At the r²SCAN level, the neutral point defect V_Cd in orthorhombic Pb2CdTe3 (lead cadmium telluride) (Immm) (relative to the pure elements, supercell of 30 atoms) shows an E_f of 1.70 eV.
According to HISS, the (100) surface of MoCo3Ni4 (I4/mmm) (6.9 Å film) has a calculated VBM–CBM gap of 0.00 eV.